Computed values

Formula & System & Method & Remark & Harmonic vibrational frequency [cm-1] \\
\hline
(101) surface of α-cristobalite SiO2 with 4.9 Q³ silanols/nm² & band of the rock of CH3 bonded to Si (mixed with the antisymmetric Si-C stretch of CH3 bonded to Si; the 3rd highest in wavenumber of 3 such; one mode per cell) at the reacting site after the step O-H* + SiMe3(OEt) → O-SiMe2(OEt)* + CH4, A_cell = 1.6 nm² & rev-vdW-DF2 & such values missed their lab check in r2SCAN+rVV10; the product may have lower forms & 677 \\